Formula  Symmetry  Method  Result
barium platinum bismuth arsenide (BaPt2BiAs)  P21/m  r2SCAN  number of 6p electrons per bismuth atom in filled states 3.4; bismuth 6p band centre (filled states only, Fermi level at zero) -3.32 eV; number of 4s electrons per arsenic atom in filled states 1.7; arsenic 4s band centre (filled states only, Fermi level at zero) -11.58 eV; number of 4p electrons per arsenic atom in filled states 3.8; arsenic 4p band centre (filled states only, Fermi level at zero) -3.83 eV
barium silver bismuth sulfide (BaAg2BiS4)  I-42m  r2SCAN+rVV10  average Bader volume per Ag atom 21.9 Å³; average Bader volume per Ba atom 25.4 Å³; average Bader volume per Bi atom 24.2 Å³; average Bader volume per S atom 26.3 Å³
thallium molybdenum fluoride (TlMoF6)  C2/m  r2SCAN+U  effective DOS N_v (T = 300 K) 2.9e+20 cm^-3; energy offset ΔE to the next same-spin valence band 1.73 eV; energy spacing ΔE between the α- and β-spin valence-band tops 1.51 eV
BaRu(AsO4)2  P-3  r2SCAN  As–O nearest-neighbor distance 1.66 Å; Ru–O nearest-neighbor distance 1.98 Å; Ba–O nearest-neighbor distance 2.94 Å